DFT results

gaseous AsO2Cl, name: chlorodioxoarsenic by ωB97M-V//ωB97X-D3(BJ) => energy change of the cation on relaxation from the neutral geometry -0.54 eV, ΔE for anion relaxation from the neutral equilibrium structure -1.62 eV